DFT results

Crystal; Symmetry; Theory; Shear modulus [GPa]; Young's modulus [GPa]; measured
BaCa6O(PO4)4; R-3m, No. 166; r²SCAN; 51; 132; -
Ta5N6; P63/mcm, No. 193; GGA-PBEsol; 186; 465; -
Sc6RuBi2; P-62m, No. 189; r2SCAN+rVV10; 41; 104; -
Na3GaS3; P21/c, No. 14; r²SCAN; 11; 30; -
Sr7Mn6O19; C2/m, No. 12; r²SCAN; 61; 157; -
Fe2InO4; C2/m, No. 12; r²SCAN; 55; 148; -
antifluorite beryllium carbide; -; r²SCAN; 243; 524; Young's modulus = 343.23 GPa
MnFe4Ga; P3m1, No. 156; r²SCAN; 65; 170; -
Li5NiNb6O18; P1, No. 1; r²SCAN; 70; 177; -
BiSc3S6; P21/m, No. 11; r2SCAN+D4; 38; 97; -
CsIn3O5; Pnma, No. 62; r²SCAN; 35; 92; -
Ti4WC5; R-3m, No. 166; r²SCAN; 214; 514; -